Br-precovered Mo(321) (6.3 Br per nm²) with adsorbed Si₂H₆ (cell cross-section 1.11 nm^2) was studied in rev-vdW-DF2 (remark: this method missed its lab check on clean surfaces; an adsorbed state may be short-lived; it may split as it lands), where its binding energy to the surface (negative if bound) equals -1.18 eV and its E_ads − E_ads(clean surface), positive if weaker equals 1.58 eV.
the H₂O adsorbate on Ir(211) with an existing adlayer of 1.6 C5H4Me per nm² (cell cross-section 1.82 nm^2) was studied in optB88-vdW//rev-vdW-DF2 (remark: the same calculation in rev-vdW-DF2 missed its lab check on clean surfaces), where its binding energy to the surface (negative if bound) equals -0.63 eV.